First-principles data

DFT (r2SCAN) predicts that the (101) facet of tetragonal Ba3Cu2O6 (barium copper oxide) in #139 (thickness t = 7.7 Å) has a work function of 4.56 eV.